* 4H-SiC, As interstitial, 4H polytype, neutral, 1 unpaired electron, 1×10²⁰ defects/cm³, direction-averaged: PBEsol (partly with r2SCAN force constants) + T-matrix and Boltzmann transport (remark: the same calculation in r2SCAN missed its lab check; leaves out scattering by the defect's spin or reorientation; from a small supercell, whose images affect the defect strongly; rough, as a distortion around the defect is nearly unstable) lattice thermal conductivity at 300 K with defect scattering from force-constant changes only (defect mass neglected) 165 W/mK